At the GGA-PBEsol level, SrPdZnSn2 in #129 shows an average volume per atom of 23.1 Å³/atom.
According to MACE-MPA-0 (machine-learned potential), Ca4AuZn in #123 has a frequency of the lowest Γ-point optical mode (negative values denote imaginary frequencies) of 40.45 cm-1.